Simulation summary

Formula & Space group & System & Theory & Computed band gap [eV] \\
\hline
TaHfC$_2$ & C2/m & keeping the TaNbC$_2$ lattice & LDA & 0.00 \\